Simulation summary

With DFT-r2SCAN, we obtain for a free-standing 2.96 nm thick (110) film of Rh (Fm-3m) (22 atomic layers) (remark: this method missed its lab check on elements' work functions; magnetic here, unlike the bulk, perhaps spuriously) a work function of 4.52 eV.

With rev-vdW-DF2, we obtain for adsorbed layer of O atoms on Si/Ti-terminated Ti₅Si₃(0001) (supercell area of 1.44 nm²) (remark: lies above a mixture of thinner and denser layers in rev-vdW-DF2; the program warned about an electronic state) an electron work function at a surface coverage of 8.3 nm⁻² of 5.00 eV, an adsorbate Bader charge, averaged over the adlayer, at 8.3 adsorbates/nm² of -1.40 e, an electron work function at a surface coverage of 10.4 nm⁻² of 5.19 eV, an adsorbate Bader charge, averaged over the adlayer, at 10.4 adsorbates/nm² of -1.40 e, an electron work function at a surface coverage of 12.5 nm⁻² of 5.37 eV and an adsorbate Bader charge, averaged over the adlayer, at 12.5 adsorbates/nm² of -1.39 e.

With rev-vdW-DF2, we obtain for an adlayer of ZrCp on Al-terminated D023-ZrAl3(110) (2.45 nm² cell) an electron work function at a surface coverage of 0.4 nm⁻² of 4.15 eV, an adsorbate Bader charge, averaged over the adlayer, at 0.4 adsorbates/nm² of 0.65 e, an electron work function at a surface coverage of 0.8 nm⁻² of 4.11 eV, an adsorbate Bader charge, averaged over the adlayer, at 0.8 adsorbates/nm² of 0.64 e, an electron work function at a surface coverage of 1.6 nm⁻² of 4.08 eV and an adsorbate Bader charge, averaged over the adlayer, at 1.6 adsorbates/nm² of 0.63 e.

With rev-vdW-DF2//r2SCAN+rVV10, we obtain for initially bare Ag(111), after adsorbing 4.6 O per nm² (0.86 nm² cell) (remark: a rebuilt layer, which a real surface needn't reach; r2SCAN+rVV10 missed its lab check on level shifts) a work function of 5.80 eV and a work function shift with respect to the unmodified surface of 1.06 eV.

With DFT-r2SCAN, we obtain for a freestanding (110) thin film (t = 0.22 nm) of Ru₂Al₃ (I4/mmm) (1 monolayer) (remark: this method missed its lab check on elements' work functions; magnetic here, unlike the bulk, perhaps spuriously) a work function of 4.64 eV.

With rev-vdW-DF2//r2SCAN+rVV10, we obtain for clean NbN(100) (0.78 nm² supercell) a work function of 3.56 eV.

With RPBE//r2SCAN+rVV10, we obtain for I/TiN(100) with 1.4 I atoms nm⁻² adsorbed on the originally clean surface (0.71 nm² supercell) a work function of 4.40 eV and a work function shift with respect to the unmodified surface of 1.77 eV.

Calculations on CoSi₂(111) with Si–Co–Si trilayer termination and 0.9 O atoms nm⁻² adsorbed on the initially clean surface (1.10 nm² supercell) with RPBE//r2SCAN+rVV10 yield a work function of 5.20 eV and a work function shift with respect to the unmodified surface of 0.15 eV.

Calculations on a free-standing 0.88 nm thick (110) film of Os2Al3 (I4/mmm) (4 atomic layers) with DFT-r2SCAN (remark: this method missed its lab check on elements' work functions) yield a work function of 4.81 eV.

With DFT-r2SCAN, we obtain for a freestanding (111) thin film (t = 0.76 nm) of CoSi (P2₁3) (12-layer film with dissimilar terminations: Co on top, cut 0.71 Å above the Si layer below it, 3 O/nm² adsorbed as an ordered layer on the top surface) (remark: this method missed its lab check on elements' work functions; magnetic here, unlike the bulk, perhaps spuriously) a (Φ_top + Φ_bottom)/2 of 4.95 eV.

Calculations on a free-standing 1.4 nm thick (111) film of Ni (Fm-3m) (7 atomic layers) with DFT-PBEsol (remark: this method missed its lab check on elements' work functions) yield a work function of 5.22 eV.

Calculations on a free-standing 0.56 nm diameter [111] nanowire of OsSi (Pm-3m) (10 atoms per repeat, as Os5Si5) with DFT-r2SCAN (remark: this method missed its lab check on elements' work functions; partly reconstructed from the ideal cut; magnetic here, unlike the bulk, perhaps spuriously) yield a work function of 4.85 eV.

Calculations on a freestanding (101) thin film (t = 0.81 nm) of Al₃Hf (I4/mmm) (D0_22, 9-layer slab, both surfaces Al-terminated, cleavage plane 0.90 Å above the next Al plane) with PBEsol on rescaled r2SCAN geometries (remark: this method missed its lab check on elements' work functions; partly reconstructed from the ideal cut) yield a work function of 4.11 eV.

With rev-vdW-DF2//r2SCAN+rVV10, we obtain for Br/ZrN(100) with 1.2 Br atoms nm⁻² adsorbed on the originally clean surface (0.84 nm² supercell) a work function of 3.94 eV and a work function shift with respect to the unmodified surface of 1.22 eV.

With rev-vdW-DF2, we obtain for an adlayer of dmap on Al-terminated NiAl(100) (1.0 nm² cell, dmap: 1-dimethylamino-2-propoxide) an electron work function at a surface coverage of 4.0 nm⁻² of 2.45 eV and an adsorbate Bader charge, averaged over the adlayer, at 4.0 adsorbates/nm² of -0.99 e.

Calculations on a free-standing 0.78 nm diameter [100] nanowire of Mo3Si (Pm-3n) (16 atoms per repeat, as Mo12Si4) with DFT-r2SCAN (remark: this method missed its lab check on elements' work functions; magnetic here, unlike the bulk, perhaps spuriously) yield a work function of 4.35 eV.

With r2SCAN+rVV10, we obtain for S adsorbed on clean Nb(110), coverage 4.3 nm⁻² (0.92 nm² supercell) (remark: this method missed its lab check on level shifts) a work function of 5.04 eV and a work function shift with respect to the unmodified surface of 0.35 eV.

With PBEsol on rescaled r2SCAN geometries, we obtain for a free-standing 1.95 nm thick (100) film of OsAl (Pm-3m) (13 atomic layers, both faces Al-terminated) (remark: this method missed its lab check on elements' work functions) a work function of 3.13 eV.

Calculations on a freestanding (010) thin film (t = 3 nm) of NiSi (Pnma) (thickness: 18 atomic layers, adsorbate: H (ordered, top side only), coverage: 3.5 atoms/nm²) with PBEsol on rescaled r2SCAN geometries (remark: this method missed its lab check on elements' work functions) yield a (Φ_top + Φ_bottom)/2 of 4.81 eV.

Calculations on a free-standing 0.67 nm thick (100) film of NbP (I41md) (4 atomic layers, with 2.6 H atoms/nm² adsorbed in an ordered layer on the top face) with RPBE on rescaled r2SCAN geometries (remark: this method missed its lab check on elements' work functions) yield a (Φ_top + Φ_bottom)/2 of 4.46 eV.

With DFT-r2SCAN, we obtain for a free-standing 1.89 nm thick (001) film of Pt2Si (I4/mmm) (13 atomic layers, both faces Si-terminated) (remark: this method missed its lab check on elements' work functions) a work function of 4.98 eV.

Calculations on F adsorbed on clean Au(111), coverage 27.5 nm⁻² (0.87 nm² supercell) with r2SCAN+rVV10 (remark: a rebuilt layer, which a real surface needn't reach; this method missed its lab check on level shifts) yield a work function of 7.51 eV and a work function shift with respect to the unmodified surface of 2.24 eV.

With RPBE on rescaled PBEsol geometries, we obtain for a freestanding (10-10) thin film (t = 1.7 nm) of Co (P6₃/mmc) (16-atomic-layer slab, Co-terminated on both sides with an unrelaxed first interlayer spacing of 0.71 Å) (remark: this method missed its lab check on elements' work functions) a work function of 4.50 eV.

With RPBE on rescaled r2SCAN geometries, we obtain for a freestanding (100) thin film (t = 1.83 nm) of Al₂Sc (Fd-3m) (19 atomic layers, symmetric Al termination) (remark: this method missed its lab check on elements' work functions) a work function of 4.17 eV.

Calculations on C54-type TiSi₂(001), clean and reconstructed, after F adsorption at 3.8 nm⁻² (1.57 nm² supercell) with RPBE//r2SCAN+rVV10 (remark: a rebuilt layer, which a real surface needn't reach) yield a work function of 5.30 eV and a work function shift with respect to the unmodified surface of 1.00 eV.

Calculations on the CHC adlayer on the Al-terminated Ni₂Al₃(10-11) surface (supercell area of 1.21 nm²) with rev-vdW-DF2 (remark: the surface itself rearranges; at best metastable in rev-vdW-DF2) yield an electron work function at a surface coverage of 9.1 nm⁻² of 3.50 eV, an adsorbate Bader charge, averaged over the adlayer, at 9.1 adsorbates/nm² of -1.73 e, an electron work function at a surface coverage of 10.8 nm⁻² of 3.27 eV and an adsorbate Bader charge, averaged over the adlayer, at 10.8 adsorbates/nm² of -1.53 e.

Calculations on the (2×1) O/W(110) surface (1/2 ML O in 3-fold hollows) with an additional 10.6 adsorbed F per nm² (1.13 nm² supercell) with rev-vdW-DF2//r2SCAN+rVV10 (remark: a rebuilt layer, which a real surface needn't reach; r2SCAN+rVV10 missed its lab check on level shifts) yield a work function of 6.16 eV and a work function shift with respect to the unmodified surface of 0.89 eV.

Calculations on a freestanding (10-10) thin film (t = 1.17 nm) of Pt₂Al₃ (P-3m1) (10 atomic layers, symmetric Al termination) with RPBE on rescaled r2SCAN geometries (remark: this method missed its lab check on elements' work functions) yield a work function of 3.77 eV.

With RPBE on rescaled r2SCAN geometries, we obtain for an isolated [001] wire in vacuum, 0.86 nm in diameter, of PdSi (Pnma) (24-atom Pd₁₂Si₁₂ repeat unit) (remark: this method missed its lab check on elements' work functions; partly reconstructed from the ideal cut) a work function of 4.62 eV.

Calculations on a freestanding (0001) thin film (t = 0.71 nm) of WC (P-6m2) (5 atomic layers thick, W-terminated top and bottom, top side covered with 6.8 ordered F adatoms per nm²) with PBEsol on rescaled r2SCAN geometries (remark: this method missed its lab check on elements' work functions) yield a (Φ_top + Φ_bottom)/2 of 4.51 eV.

With RPBE on rescaled r2SCAN geometries, we obtain for an isolated [0001] wire in vacuum, 0.43 nm in diameter, of Cu₂Al₃ (P-3m1) (5-atom Al₃Cu₂ repeat unit) (remark: this method missed its lab check on elements' work functions) a work function of 3.91 eV.

With rev-vdW-DF2, we obtain for H adatom overlayer on Ir(100) (supercell area of 1.19 nm²) an electron work function at a surface coverage of 7.6 nm⁻² of 5.76 eV, an adsorbate Bader charge, averaged over the adlayer, at 7.6 adsorbates/nm² of -0.13 e, an electron work function at a surface coverage of 10.1 nm⁻² of 5.73 eV, an adsorbate Bader charge, averaged over the adlayer, at 10.1 adsorbates/nm² of -0.13 e, an electron work function at a surface coverage of 13.4 nm⁻² of 5.69 eV and an adsorbate Bader charge, averaged over the adlayer, at 13.4 adsorbates/nm² of -0.12 e.